First-principles data

With GGA-PBEsol, we obtain for CaZrC4 (P-1) (+1.2% biaxial strain in the (001) plane) a lattice parameter along the a axis of 3.557 Å, a lattice parameter b of 3.962 Å, a c-axis lattice parameter of 6.356 Å, a density of 3.874 g/cm3, an average nearest-neighbor distance of 1.662 Å and a shortest center-to-vertex distance in the Zr coordination polyhedron of 2.272 Å.